Computed values

With r²SCAN + spin-orbit coupling, we obtain for Hf$_{2}$N$_{2}$S (P$\bar{3}$m1, no. 164) a Seebeck coefficient at zero doping and T = 600 K of -93 μV/K and a Seebeck coefficient at zero doping and T = 900 K of -103 μV/K.